First-principles data

| formula | symmetry | case | theory | remark | result |
|---|---|---|---|---|---|
| ordered Ba₀.₅Sr₀.₅Cl₂(11-20) | R-3m | 10.0-Å-thick slab | BLYP | - | electron affinity (EA) 1.34 eV |
| HoSI | Pmmn | - | rVV10 | doubtful: the cells may be in different spin or electronic states, so their differences needn't come from the stated change | average nearest-neighbor distance 2.843 Å |
| HMnCl₃ | P-1 | two-dimensional structure, 2-layer-thick film | r2SCAN+rVV10 | not the ground state | largest on-site spin moment 4.543 μB |
| RuO2 | Pa-3 | Pd substituting for Ru, 1 in 8 | r2SCAN+SOC | - | substitution energy 1.80 eV |